According to r2SCAN ΔSCF on r2SCAN+rVV10 geometries, an O atom (in C4H11O2Si; bonded to H and Si; accepting an H bond from O, donating an H bond to O) of the adsorbed product of the step O-Si(nPr)(OMe)2* + H2O → O-Si(nPr)(OH)(OMe)* + MeOH (earlier: Si(nPr)(OMe)3 binds at O-H and loses OMe as MeOH) on α-cristobalite SiO2(101) slab with single (Q3) silanols at a coverage of 4.9 nm⁻² (at a coverage of 0.61/nm²) (remark: its lab check passed, but had no case like this; the product may have lower forms) has an O 1s core-level binding energy (CLBE, from the surface's pre-adsorption vacuum level, aligned to one measured peak) of 538.33 eV, a binding energy offset of the oxygen 1s photoemission peak from the substrate's own peak of 0.35 eV, an initial-state contribution to the substrate-referenced oxygen 1s binding-energy shift of -0.02 eV and a final-state contribution to the O 1s core-level shift relative to the substrate peak of 0.37 eV.